Simulation summary

compound & symmetry & system & experiment & theory & result \\
\hline
CrRe2N2 & P63/mmc & no spin & - & r2SCAN & crystal density 14.88 g/cm³; cohesive energy 5.83 eV atom⁻¹; DOS(E$_{F}$) 0.671 per eV per atom \\
NiFe5O9 & P-1 & - & - & r2SCAN+U & crystal density 5.32 g/cm³; formation energy ΔE$_{cp}$ relative to the most competing phases 52 meV per atom \\
AgCuInGaSe$_{4}$ & I$\bar{4}$ & - & - & r2SCAN+rVV10 & crystal density 5.72 g/cm³; formation energy ΔE$_{cp}$ relative to the most competing phases 5 meV per atom; cohesive energy 3.49 eV atom⁻¹ \\
SrCu$_{2}$(BO$_{3}$)$_{2}$ & I$\bar{4}$2m & - & density 4.1 g/cm³ (tetragonal) & r2SCAN & crystal density 4.08 g/cm³; formation energy ΔE$_{cp}$ relative to the most competing phases 35 meV per atom; cohesive energy 5.65 eV atom⁻¹ \\
Zr$_{2}$W$_{7}$Cu$_{3}$ & P4/mmm & - & - & r2SCAN & crystal density 14.40 g/cm³; formation energy ΔE$_{cp}$ relative to the most competing phases 106 meV per atom; cohesive energy 6.56 eV atom⁻¹; DOS(E$_{F}$) 0.51 per eV per atom \\
Y$_{2}$HgS$_{4}$ & Fd$\bar{3}$m & - & - & r2SCAN & crystal density 4.70 g/cm³; cohesive energy 4.70 eV atom⁻¹ \\
Ti$_{2}$Au$_{2}$C & R$\bar{3}$m & - & - & r2SCAN & crystal density 11.32 g/cm³; formation energy ΔE$_{cp}$ relative to the most competing phases 33 meV per atom; cohesive energy 5.42 eV atom⁻¹; DOS(E$_{F}$) 0.50 per eV per atom \\
ScMo2As2S2 & P63/mmc & no spin & - & r2SCAN & crystal density 5.86 g/cm³; cohesive energy 4.65 eV atom⁻¹; DOS(E$_{F}$) 0.372 per eV per atom \\
Ba2CdCrO6 & Fm-3m & - & - & r2SCAN+U & crystal density 6.52 g/cm³ \\
Cs$_{4}$Cd$_{6}$S$_{9}$ & P$\bar{1}$ & - & - & r2SCAN & crystal density 4.35 g/cm³; formation energy ΔE$_{cp}$ relative to the most competing phases 30 meV per atom; cohesive energy 2.87 eV atom⁻¹ \\
Mo2Pd & P21/m & - & - & r2SCAN & crystal density 10.80 g/cm³; formation energy ΔE$_{cp}$ relative to the most competing phases 69 meV per atom; cohesive energy 5.09 eV atom⁻¹; DOS(E$_{F}$) 0.62 per eV per atom \\
RbHf$_{2}$TaN$_{4}$ & P$\bar{6}$m2 & - & - & r2SCAN & crystal density 10.68 g/cm³; formation energy ΔE$_{cp}$ relative to the most competing phases 58 meV per atom; cohesive energy 6.53 eV atom⁻¹ \\
hexagonal GeO$_{2}$ & - & - & density 4.228 g/cm³ (α-quartz type, 298 K) & r2SCAN+U+rVV10 & crystal density 4.39 g/cm³ \\
Al4HfS8 & P2/m & - & - & r2SCAN+D4 & crystal density 3.20 g/cm³; formation energy ΔE$_{cp}$ relative to the most competing phases 88 meV per atom \\
AcCu3 & R-3m & - & - & r2SCAN+rVV10 & crystal density 8.85 g/cm³; formation energy ΔE$_{cp}$ relative to the most competing phases 25 meV per atom; cohesive energy 4.17 eV atom⁻¹; DOS(E$_{F}$) 0.59 per eV per atom \\
LiSr4(PO4)3 & I-42d & - & - & r2SCAN & crystal density 3.82 g/cm³; cohesive energy 5.69 eV atom⁻¹ \\